Calculated properties

Y5Ir3 [#130] by r2SCAN meta-GGA => states at the Fermi level 0.64 per eV per atom
Ca8In2Ge [C2/m] by r2SCAN meta-GGA => states at the Fermi level 0.38 per eV per atom
Y3ZnSi3 [#44] by r2SCAN meta-GGA => states at the Fermi level 0.43 per eV per atom
Ba3Ag4In4 [#12] by r2SCAN meta-GGA => states at the Fermi level 0.60 per eV per atom
HfV14W [#65] by r2SCAN meta-GGA => states at the Fermi level 1.25 per eV per atom
HfCo4Si2 [#136] by r2SCAN meta-GGA => states at the Fermi level 0.71 per eV per atom
Sc5MgAg3 [P63/mcm] by r2SCAN meta-GGA => states at the Fermi level 1.18 per eV per atom
Y4NiGa [#11] by r2SCAN meta-GGA => states at the Fermi level 0.78 per eV per atom
Sc2RhSi [#38] by r2SCAN meta-GGA => states at the Fermi level 0.66 per eV per atom
Sm5Si3C [#193] by r2SCAN meta-GGA => states at the Fermi level 0.85 per eV per atom
Sc2Pt2Ga [#15] by r2SCAN meta-GGA => states at the Fermi level 0.56 per eV per atom
Sc2HfCo5B2 [P4/mbm] by r2SCAN meta-GGA => states at the Fermi level 0.21 per eV per atom